Simulation summary

Compound & Symmetry & Case & Theory & Result \\
\hline
In2Ga3AlAs6 & P3m1 & - & DFT (PBEsol) & lattice parameter a 4.105 angstrom; c-axis lattice parameter 20.17 angstrom; mass per unit volume 5.164 g cm⁻³; average nearest-neighbour interatomic distance 2.479 angstrom \\
LaYAl2O6 & R32 & (0001) plane strained biaxially by -2.4% & DFT (PBE) & lattice parameter a 5.234 angstrom; c-axis lattice parameter 13.16 angstrom; mass per unit volume 6.029 g cm⁻³; average nearest-neighbour interatomic distance 1.975 angstrom; distance from aluminum to the closest atom in its first coordination shell 1.881 angstrom; maximum distance from Al to its first-shell neighbors 1.900 angstrom \\